First-principles data

formula	symmetry	functional	result
CaHfO3	#63	DFT-r2SCAN	mass density 7.12 g/cm3; energy relative to the most stable decomposition products 65 meV atom⁻¹; cohesive energy 6.98 eV per atom
LiSbS2	#15	r2SCAN+rVV10	effective mass of electrons 0.24 m₀
Lu2PdO4	#64	DFT-r2SCAN	total magnetic moment per atom 0.00 μ_B/atom
Zr6TcTe2	#189	linear response in PBEsol	λ 0.84